Simulation summary

Task: estimate the r²SCAN result for Ru2SrGe3 (space group Cmcm).
Answer: lightness (L*) 73, a* (CIELAB colour) 2, b* 5 and chroma C* 5